Simulation summary

Crystal & System & Method & Remark & Average bond length at the Sr sites [Å] & min. Sr bond length [Å] & ECoN(Sr) & Largest deviation of Sr from its ideal lattice site [Å] & Average bond length at the Ca sites [Å] & min. Ca bond length [Å] \\
\hline
Ruddlesden-Popper Sr5Ti4O13 with 2 Ca for Sr in 2 formula units & lowest arrangement found, stress-free, space group Cc & r2SCAN+rVV10 & not checked against measurements & 2.704 & 2.386 & 10.7 & 0.09 & 2.454 & 2.349 \\